When the reaction [C4H9S]* + LaCp3 → C5H5* + [C4H9S]La(C5H5)2 (LaCp3 = tris(cyclopentadienyl)lanthanum) at a full inhibitor layer of butanethiol (bound by BuSH → C4H9S* + ½ H2; 6.1 per nm²) on clean W(110) (simulation cell cross-section 1.48 nm²) is calculated with r2SCAN+rVV10 (remark: not checked against measurements; an inhibitor lifts off the surface, over an unknown barrier; from a constrained structure, not a true saddle), the transition-state energy (relative to the separated reactants) is 7.05 eV and the activation barrier (from the adsorbed state) is 7.67 eV.
When the reaction [C5H7O2]* + Zr(NMe2)4 → NMe2* + [C5H7O2]Zr(NMe2)3* (Zr(NMe2)4 = tetrakis(dimethylamido)zirconium) at a full inhibitor layer of acetylacetone (enol) (bound by Hacac → C5H7O2* + ½ H2; 3.4 per nm²), less one molecule per cell, on bare TiN(100) (1.78 nm² cell) is calculated with r2SCAN+rVV10 (remark: not checked against measurements; the top may be a constrained point on the way into the layer), the transition-state energy (relative to the separated reactants) is 0.86 eV.
When the reaction [C4H7O2]* + HfCl4 → Cl* + [C4H7O2]HfCl3* at a full inhibitor layer of butanoic acid (bound by nPrCOOH + OH* → C4H7O2* + H2O; 5.0 per nm²) on amorphous HfO2 with 6.7 OH/nm² (simulation cell cross-section 1.19 nm²) is calculated with r2SCAN+rVV10 (remark: not checked against measurements; a higher saddle may lie on the way; an unconfirmed saddle; one patch of a glass that a learned potential made), the transition-state energy (relative to the separated reactants) is 0.19 eV and the activation barrier (from the adsorbed state) is 0.65 eV.
When the reaction Hf(MeCp)2Me2 → HfC12H13* + H* + CH3* + CH3* (in which further bonds part too; Hf(MeCp)2Me2 = dimethylbis(methylcyclopentadienyl)hafnium) on clean Mo(110) (simulation cell cross-section 1.12 nm²) is calculated with r2SCAN+rVV10 (remark: this method missed its lab check on barriers; a higher saddle may lie on the way; crowded by its periodic images; other bonds change too), the transition-state energy (relative to the separated reactants) is -2.49 eV and the largest barrier from a minimum on the path itself is 0.25 eV.
We ran r2SCAN+rVV10 on the reaction MoCl5 → MoCl4* + Cl* at a full inhibitor layer of (dimethylamino)trimethylsilane (bound by SiMe3(NMe2) → SiC5H14N* + ½ H2; 2.0 per nm²), less one molecule per cell, on bare Cu(100) (1.01 nm² cell) (remark: not checked against measurements) and found that its transition-state energy (relative to the separated reactants) is -4.31 eV, its activation barrier (from the adsorbed state) is 0.42 eV, its shift of the transition-state energy by the inhibitor (inhibited less uninhibited surface, each at its best site) is -0.11 eV and its reaction energy (from the separated reactants to the adsorbed products) is -4.52 eV.
When the reaction [C6H5O]* + Ru(EtCp)2 → EtCp* + [C6H5O]Ru(EtCp) (Ru(EtCp)2 = bis(ethylcyclopentadienyl)ruthenium) at a full inhibitor layer of phenol (bound by phenol + OH* → C6H5O* + H2O; 4.1 per nm²), less one molecule per cell, on amorphous SiO2 with 4.1 OH/nm² (simulation cell cross-section 1.45 nm²) is calculated with rev-vdW-DF2//r2SCAN+rVV10 (remark: not checked against measurements; from a constrained structure, not a true saddle; one patch of a glass that a learned potential made; the slab has a lower form), the transition-state energy (relative to the separated reactants) is 3.80 eV and the activation barrier (from the adsorbed state) is 4.57 eV.
When the reaction F* + MoCl5 → Cl* + MoFCl4 on a-Al2O3 with 7.2 F/nm² (simulation cell cross-section 1.11 nm²) is calculated with optB88-vdW//r2SCAN+rVV10 (remark: r2SCAN+rVV10 missed its lab check on barriers; one patch of a glass that a learned potential made; other bonds change too; the slab has a lower form), the transition-state energy (relative to the separated reactants) is -1.28 eV.
We ran optB88-vdW//r2SCAN+rVV10 on the reaction Mo(PhEt)2 → Mo(PhEt)* + PhEt (Mo(PhEt)2 = bis(ethylbenzene)molybdenum) on SiC (4H polytype, (0001) surface, one H bound to each top Si) (simulation cell cross-section 0.98 nm²) (remark: r2SCAN+rVV10 missed its lab check on barriers; a lower path may exist; a structure isn't fully relaxed; on the hexagonally stacked one of this polytype's two terraces) and found that its transition-state energy (relative to the separated reactants) is 1.13 eV.
When the reaction [C4H9S]* + MoO2Cl2 → Cl* + [C4H9S]MoO2Cl at a full inhibitor layer of butanethiol (bound by BuSH → C4H9S* + ½ H2; 6.5 per nm²), less one molecule per cell, on NiAl (110), bare (simulation cell cross-section 0.92 nm²) is calculated with optB88-vdW//r2SCAN+rVV10 (remark: not checked against measurements; from a constrained structure, not a true saddle; the products lie above the transition state; the reference layer relaxed to a lower form; the top may be a constrained point on the way into the layer), the transition-state energy (relative to the separated reactants) is -0.90 eV.
When the reaction Ru(EtCp)2 → C14H17Ru* + H* (by C-H scission; Ru(EtCp)2 = bis(ethylcyclopentadienyl)ruthenium) at a full inhibitor layer of imidazole (bound by imidazole → C3H3N2* + ½ H2; 4.4 per nm²) on clean Ru(0001) (simulation cell cross-section 1.57 nm²) is calculated with r2SCAN+rVV10 (remark: not checked against measurements; the inhibitors move aside, over an unknown barrier; the top may be a constrained point on the way into the layer), the transition-state energy (relative to the separated reactants) is 1.52 eV, the activation barrier (from the adsorbed state) is 2.17 eV and the shift of the transition-state energy by the inhibitor (inhibited less uninhibited surface, each at its best site) is 3.81 eV.
We ran rev-vdW-DF2//r2SCAN+rVV10 on the reaction MoO2Cl2 → MoO2Cl2* (between the inhibitors) at a full inhibitor layer of butanal (bound by butanal → C4H7O* + ½ H2; 6.1 per nm²), less one molecule per cell, on clean Co(0001) (simulation cell cross-section 1.47 nm²) (remark: not checked against measurements; the inhibitors move aside, over an unknown barrier; the reference layer relaxed to a lower form; the top may be a constrained point on the way into the layer) and found that its transition-state energy (relative to the separated reactants) is 0.30 eV and its activation barrier (from the adsorbed state) is 0.68 eV.
We ran rev-vdW-DF2//r2SCAN+rVV10 on the reaction [C8H18O3P]* + Ru(tmm)(CO)3 → [C8H18O3P]Ru(tmm)(CO)2* + CO (Ru(tmm)(CO)3 = tricarbonyl(trimethylenemethane)ruthenium) at a full inhibitor layer of octylphosphonic acid (bound by OctPO3H2 + NH2* → PC8H18O3* + NH3; 4.3 per nm²), less one molecule per cell, on amorphous Si3N4 film surface with NH2 and NH site densities of 4.3 and 4.3 nm⁻², respectively (simulation cell cross-section 1.16 nm²) (remark: not checked against measurements; a lower path may exist; a structure isn't fully relaxed; energies may be too low, as the slab itself rearranged; from a constrained structure, not a true saddle; its edge-sharing tetrahedra may be unusually reactive; one patch of a glass that a learned potential made; the reference layer relaxed to a lower form; the slab has a lower form) and found that its transition-state energy (relative to the separated reactants) is 4.69 eV and its activation barrier (from the adsorbed state) is 5.33 eV.
We ran optB88-vdW//r2SCAN+rVV10 on the reaction MoCl5 → MoCl4* + Cl* at a full inhibitor layer of 3-hexyne (bound by hexyne → C6H10*; 0.6 per nm²) on disordered RuO2/Ru(0001) with 3.8 OH nm⁻², a stand-in for ruthenium's native oxide (simulation cell cross-section 1.57 nm²) (remark: not checked against measurements; from a constrained structure, not a true saddle; its electronic state is in doubt; one patch of a glass that a learned potential made) and found that its transition-state energy (relative to the separated reactants) is -1.87 eV, its activation barrier (from the adsorbed state) is 0.08 eV and its shift of the transition-state energy by the inhibitor (inhibited less uninhibited surface, each at its best site) is 0.12 eV.
We ran ωB97M-V//r2SCAN+rVV10 on the reaction O-H* + HfCl4 → O-HfCl3* + HCl at a full inhibitor layer of (dimethylamino)trimethylsilane (bound by SiMe3(NMe2) + H* → SiC3H9* + C2H7N; 3.0 per nm²) on hydroxylated monoclinic ZrO2 (-111) surface with a bridging OH density of 4.5 nm⁻² (simulation cell cross-section 1.33 nm²) (remark: not checked against measurements; from a constrained structure, not a true saddle; the top may be a constrained point on the way into the layer) and found that its transition-state energy (relative to the separated reactants) is 0.96 eV and its shift of the transition-state energy by the inhibitor (inhibited less uninhibited surface, each at its best site) is 3.37 eV.